Formula & Space group & Method & Formation energy [eV/atom] \\
\hline
neodymium ditelluride & P4/nmm & r2SCAN, corrected for spin-orbit coupling & -1.46 \\
SrBi2O6 & P-31m & RPBE & -1.23 \\